Within HSE06, tetragonal As1 Au1 O4(100) surface in I-4 (film thickness 12.1 Å) is found to have a computed lowest direct bandgap of 3.416 eV.
In2Ga3AsSb4 in R3m was studied in HSE06, where its computed lowest direct bandgap equals 0.210 eV.
Within HSE12, the (100) surface of Fr2NbSeBr5 in I4mm (11.3 Å film) is found to have a computed lowest direct bandgap of 2.761 eV.
Ca2ScBiO6 in P21/c was studied in r2SCAN, where its computed lowest direct bandgap equals 2.825 eV.
AuAsO3 in C2/m was studied in HSE06, where its computed lowest direct bandgap equals 0.334 eV and its hole conductivity effective mass (directional harmonic mean) equals 0.754 m_e.
Within HSE06, tetragonal F1 Nb1 O3 Rb2(100) surface in I4mm (film thickness 6.0 Å) is found to have a computed lowest direct bandgap of 3.206 eV.
SnTeS4 in P2/m was studied in r2SCAN+D3(BJ), where its computed lowest direct bandgap equals 1.306 eV.
A sheet of TiSn3S2Se6 in Cm (2 layers) was studied in HSE06+D3, where its computed lowest direct bandgap equals 1.391 eV.